DFT results

| crystal | case | functional | remark | cation-plane spacing d(1–2), numbered from the outermost plane, mean of top and bottom [Å] | cation-plane spacing d(2–3), numbered from the outermost plane, mean of top and bottom [Å] | cation-plane spacing d(3–4), numbered from the outermost plane, mean of top and bottom [Å] |
|---|---|---|---|---|---|---|
| antipolar o-HfO2 (010) film (Pbca, freestanding, 6 cation layers thick) | planes indexed in a 10.0 × 5.2 × 5.0 Å lattice, strained by +1.5% along both in-plane axes, bare surfaces | r²SCAN+rVV10 | not checked against measurements | 2.554 | 2.655 | 2.571 |